First-principles data

triclinic SnAu2BaSe3S [P1, #1] was studied in r2SCAN meta-GGA, where its electron effective mass m* equals 0.40 m₀.
Within rMS-RPBEl, monoclinic TiZr2HfS2O6 [C2, #5] (remark: doubtful) is found to have an electron effective mass m* of 5.54 m₀.
Within HISS+SOC, monoclinic Mo2W3S7Se3 [Cm, #8] (remark: doubtful) is found to have an electron effective mass m* of 0.54 m₀.
Ga2GeSe [I-42d] was studied in r2SCAN meta-GGA, where its electron effective mass m* equals 0.05 m₀.
orthorhombic AlGa3BAs5 [Imm2, #44] was studied in OFR2, where its electron effective mass m* equals 0.10 m₀.
Within DFT-LDA, orthorhombic Pb2Sb2O4ICl [Amm2, #38] is found to have an electron effective mass m* of 0.31 m₀.
tetragonal WVO5 [P4/n, #85] was studied in r2SCAN meta-GGA, where its electron effective mass m* equals 1.16 m₀.
Within r2SCAN meta-GGA, monoclinic AgCsS3 [C2/c, #15] is found to have an electron effective mass m* of 0.52 m₀.
antifluorite beryllium carbide was studied in DFT (PBEsol), where its electron effective mass m* equals 0.30 m₀.
Within r²SCAN+D3(BJ)-ATM, Mo2S3Te [C2/m] (remark: doubtful) is found to have an electron effective mass m* of 0.66 m₀.
monoclinic AgNCO [P2_1/m, #11] was studied in MS0, where its electron effective mass m* equals 1.67 m₀.
Cu3AgSb4S8 [Pm] was studied in r2SCAN meta-GGA, where its electron effective mass m* equals 0.38 m₀.
spinel magnesium orthogermanate was studied in vdW-DF-C09, where its electron effective mass m* equals 0.30 m₀.
Within r²SCAN+D3(BJ), Sn2GeSi3N8 [Cc] is found to have an electron effective mass m* of 0.38 m₀.
rhombohedral NbTaSr3O8 [R3m, #160] was studied in DFT (PBEsol), where its electron effective mass m* equals 0.43 m₀.
A sheet of ZrSnSe4 [Cmc21] (2 layers) was studied in rVV10, where its electron effective mass m* equals 0.51 m₀.